We ran HSE on cubic Zn3MgO [Pm-3m] and found that its volume is 15.6 Å³ per atom.
We ran vdW-DF-C09 on tetragonal Na2La2SbCl5 [I4/mmm] (at 1 GPa) and found that its volume is 31.3 Å³ per atom.